Relaxed structures from a DFT study of the recoil ejection of O from the surface of α-cristobalite SiO2(101) with 4.9 OCH3 per nm²

They can include metastable forms, forms that only their symmetry keeps from distorting, and reference structures, such as a clean host or a free molecule. Many lattices were held, and may come from another functional. Learned potentials proposed many of the starting structures, and made any amorphous part.

A slab (8 C, 32 H, 64 O and 32 Si atoms), relaxed in PBEsol with the first 40 atoms held:
136
Lattice="12.8567 0 0 -2.0524 12.6918 0 0 0 24.2" pbc="T T F"
H 7.08 2.814 2
H 3.353 5.987 2
H -0.375 9.16 2
H 8.755 12.333 2
H 1.73 0.184 2.474
H 10.859 3.357 2.474
H 7.132 6.53 2.474
H 3.405 9.703 2.474
O 5.86 1.102 3.332
O 2.133 4.275 3.332
O 11.262 7.448 3.332
O 7.535 10.621 3.332
Si 6.589 2.542 3.355
Si 2.862 5.715 3.355
Si -0.866 8.888 3.355
Si 8.264 12.061 3.355
Si 2.254 0.294 3.843
O 9.266 0.518 3.773
Si 11.383 3.467 3.843
O 5.539 3.691 3.773
Si 7.656 6.64 3.843
O 1.812 6.864 3.773
Si 3.929 9.813 3.843
O 10.941 10.037 3.773
O 0 2.816 3.898
O 9.129 5.989 3.898
O 5.402 9.162 3.898
O 1.675 12.335 3.898
Si 5.232 0.017 4.345
O 2.383 1.84 4.29
Si 1.505 3.19 4.345
O 11.512 5.013 4.29
Si 10.634 6.363 4.345
O 7.785 8.186 4.29
Si 6.907 9.536 4.345
O 4.058 11.358 4.29
O 7.806 2.577 4.414
O 4.078 5.75 4.414
O 0.351 8.923 4.414
O 9.48 12.096 4.414
Si 9.106 1.716 4.861
O 10.413 2.677 4.884
Si 5.379 4.889 4.861
O 6.686 5.849 4.884
Si 1.652 8.062 4.861
O 2.959 9.022 4.884
Si 10.781 11.235 4.861
O -0.769 12.195 4.884
O 5.259 0.642 5.846
O 1.532 3.815 5.846
O 10.662 6.989 5.846
O 6.934 10.161 5.846
O 8.909 1.115 6.354
O 5.179 4.289 6.354
O 1.454 7.462 6.354
O 10.583 10.635 6.354
Si 4.682 0.405 7.345
Si 0.955 3.578 7.346
Si 10.085 6.751 7.345
Si 6.358 9.924 7.346
O 0.165 2.162 7.363
O 9.294 5.335 7.36
O 5.567 8.508 7.362
O 1.839 11.681 7.361
O 3.662 1.6 7.738
O -0.064 4.774 7.738
O 9.065 7.946 7.738
O 5.338 11.12 7.738
Si 9.517 1.293 7.853
Si 5.789 4.465 7.852
Si 2.062 7.638 7.853
Si -1.665 10.811 7.852
O 10.979 0.602 7.968
O 7.251 3.774 7.962
O 3.524 6.948 7.967
O -0.203 10.12 7.964
O 9.682 2.859 8.249
O 5.955 6.03 8.248
O 2.228 9.204 8.249
O -1.499 12.377 8.248
O 5.885 0.443 8.436
Si 12.496 1.02 8.384
O 2.158 3.616 8.436
Si 8.767 4.193 8.381
O 11.287 6.788 8.436
Si 5.041 7.365 8.383
O 7.56 9.962 8.436
Si 1.313 10.539 8.382
O 8.51 0.562 8.894
Si 3.473 2.768 8.858
O 4.784 3.733 8.894
Si -0.254 5.941 8.858
O 1.055 6.908 8.894
Si 8.876 9.114 8.858
O 10.186 10.08 8.894
Si 5.148 12.287 8.858
O -0.26 1.602 9.902
O 8.864 4.778 9.898
O 5.141 7.948 9.901
O 1.412 11.123 9.9
O 3.206 2.205 10.357
O -0.52 5.379 10.357
O 8.608 8.551 10.357
O 4.881 11.725 10.357
H 4.393 0.541 10.797
H 0.668 3.716 10.797
H 9.796 6.888 10.797
H 6.066 10.06 10.796
H 0.998 0.288 10.928
H 10.108 3.459 10.933
H 6.398 6.632 10.926
H 2.662 9.803 10.927
C 0.028 0.802 11.044
C 9.14 3.979 11.043
C 5.43 7.149 11.044
C 1.696 10.324 11.044
H 12.092 0.052 11.219
C 4.196 1.566 11.159
H 5.144 2.135 11.157
H 8.343 3.232 11.214
C 0.471 4.74 11.159
H 1.418 5.31 11.156
H 4.636 6.4 11.222
C 9.599 7.912 11.159
H 10.546 8.482 11.157
H 0.899 9.579 11.222
C 5.871 11.084 11.159
H 6.819 11.653 11.156
H 0.083 1.47 11.92
H 9.193 4.647 11.918
H 5.489 7.818 11.918
H 1.756 10.994 11.917
H 3.812 1.52 12.192
H 0.089 4.694 12.192
H 9.215 7.867 12.192
H 5.487 11.039 12.192

A slab (8 C, 32 H, 64 O and 32 Si atoms), relaxed in RPBE with the first 40 atoms held:
136
Lattice="12.8567 0 0 -2.0524 12.6918 0 0 0 24.2" pbc="T T F"
H 7.08 2.814 2
H 3.353 5.987 2
H -0.375 9.16 2
H 8.755 12.333 2
H 1.73 0.184 2.474
H 10.859 3.357 2.474
H 7.132 6.53 2.474
H 3.405 9.703 2.474
O 5.86 1.102 3.332
O 2.133 4.275 3.332
O 11.262 7.448 3.332
O 7.535 10.621 3.332
Si 6.589 2.542 3.355
Si 2.862 5.715 3.355
Si -0.866 8.888 3.355
Si 8.264 12.061 3.355
Si 2.254 0.294 3.843
O 9.266 0.518 3.773
Si 11.383 3.467 3.843
O 5.539 3.691 3.773
Si 7.656 6.64 3.843
O 1.812 6.864 3.773
Si 3.929 9.813 3.843
O 10.941 10.037 3.773
O 0 2.816 3.898
O 9.129 5.989 3.898
O 5.402 9.162 3.898
O 1.675 12.335 3.898
Si 5.232 0.017 4.345
O 2.383 1.84 4.29
Si 1.505 3.19 4.345
O 11.512 5.013 4.29
Si 10.634 6.363 4.345
O 7.785 8.186 4.29
Si 6.907 9.536 4.345
O 4.058 11.358 4.29
O 7.806 2.577 4.414
O 4.078 5.75 4.414
O 0.351 8.923 4.414
O 9.48 12.096 4.414
Si 9.108 1.711 4.883
O 10.419 2.678 4.901
Si 5.38 4.884 4.883
O 6.691 5.851 4.901
Si 1.653 8.057 4.883
O 2.964 9.024 4.901
Si 10.783 11.23 4.883
O -0.763 12.197 4.901
O 5.24 0.623 5.873
O 1.513 3.796 5.873
O 10.642 6.969 5.873
O 6.915 10.142 5.873
O 8.926 1.107 6.39
O 5.198 4.279 6.389
O 1.471 7.452 6.389
O 10.6 10.625 6.389
Si 4.725 0.379 7.406
Si 0.998 3.552 7.407
Si 10.128 6.725 7.406
Si 6.4 9.898 7.406
O 0.256 2.105 7.482
O 9.386 5.277 7.482
O 5.657 8.45 7.483
O 1.931 11.623 7.483
O 3.67 1.542 7.846
O -0.058 4.715 7.847
O 9.072 7.888 7.847
O 5.345 11.061 7.847
Si 9.572 1.24 7.894
Si 5.845 4.413 7.893
Si 2.118 7.585 7.893
Si -1.61 10.758 7.893
O 11.042 0.536 7.96
O 7.315 3.709 7.96
O 3.587 6.882 7.961
O -0.14 10.055 7.96
O 9.754 2.798 8.341
O 6.027 5.971 8.339
O 2.299 9.144 8.339
O -1.427 12.317 8.339
O 5.97 0.476 8.46
Si 12.541 0.952 8.479
O 2.243 3.648 8.46
Si 8.814 4.125 8.479
O 11.372 6.822 8.46
Si 5.086 7.297 8.479
O 7.644 9.994 8.46
Si 1.359 10.47 8.478
Si 3.514 2.749 8.944
Si -0.214 5.922 8.945
Si 8.916 9.095 8.944
Si 5.188 12.268 8.944
O 8.594 0.496 8.967
O 4.866 3.67 8.967
O 1.139 6.843 8.967
O 10.268 10.016 8.967
O 12.557 1.501 10.025
O 8.828 4.677 10.025
O 5.103 7.847 10.025
O 1.375 11.02 10.025
O 3.185 2.253 10.469
O -0.543 5.426 10.469
O 8.588 8.599 10.469
O 4.86 11.772 10.469
H 0.796 0.121 11.176
C 12.714 0.695 11.207
H 4.468 0.776 11.229
H 9.916 3.294 11.18
H 0.738 3.948 11.23
C 8.978 3.87 11.207
H 6.197 6.465 11.175
C 5.259 7.041 11.207
H 9.87 7.122 11.229
H 2.466 9.635 11.175
C 1.529 10.214 11.207
H 6.141 10.294 11.229
H 11.867 -0.001 11.333
H 8.129 3.177 11.33
H 4.411 6.347 11.334
H 0.679 9.522 11.335
C 4.14 1.803 11.448
C 0.412 4.975 11.448
C 9.543 8.149 11.448
C 5.815 11.321 11.448
H 5.019 2.467 11.477
H 1.292 5.638 11.477
H 10.422 8.813 11.477
H 6.694 11.984 11.477
H -0.115 1.379 12.068
H 9.004 4.554 12.068
H 5.289 7.725 12.067
H 1.562 10.899 12.067
H 3.64 1.826 12.427
H -0.088 5 12.428
H 9.043 8.173 12.427
H 5.314 11.345 12.427
